Formula, Case, Functional, Remark, Result
"m-ZrO2 (-111) slab in vacuum (P21/c, 3 cation layers)", with 4 H2O taken up on each face per 44 Å² cell, HSE06 on r²SCAN+rVV10 geometries, this method missed its lab check; some molecules are loosely bound and turn easily; sensitive to the arrangement of H; the k-mesh can miss a band edge, bulk-referenced ionization potential on the side with the higher vacuum level 7.27 eV; bulk-referenced IP of the surface with the lower vacuum energy 6.35 eV
free-standing (100) slab of polar orthorhombic (Pca21) HfO2 with 6 cation layers, "polar axis c, bare", r²SCAN+rVV10, the same calculation in HSE06 missed its lab check; the k-mesh can miss a band edge, ionisation energy from the bulk band edge (mean of both faces) 8.04 eV